{"compound": "single W adatom on Zn(1 ML, pseudomorphic)/Cu(100)", "method": "r2SCAN+rVV10", "remark": "functionals disagree on its spin; the added element's arrangement is assumed", "nearest Zn neighbor distance in the transition-state geometry of the most favorable hop [Å]": 2.50, "elevation above the unadsorbed surface's outermost atom at the activated state of the easiest hop [Å]": 1.90, "net atomic charge from Bader analysis at the saddle of the easiest hop [e]": 0.10, "abs(μ_spin) on the adatom (Hirshfeld, easiest-hop saddle) [μB]": 3.88}